WNbO4 [Cmmm]; GGA-PBE; energy of formation -2.19 eV per atom
Ir3Co5Si8 [Cm]; MACE-MPA-0 (machine-learned potential); bulk modulus 178 GPa
InAlO3 [R3m]; MACE-MPA-0 (machine-learned potential); lowest optical phonon at the zone centre (negative if imaginary) -130.6 cm⁻¹
ordered GaSb0.25As0.75 [P-43m], cell parameters taken from In4SbAs3; PBE+D3 (remark: doubtful: the k-mesh, or the interpolation on it, may be too coarse); shear modulus (Hill average) 25.16 GPa; Young's modulus (Hill average) 51.70 GPa; elastic constant C11 45.45 GPa; elastic constant C12 4.64 GPa; elastic constant C44 28.94 GPa; Poisson's ratio (Hill average) 0.028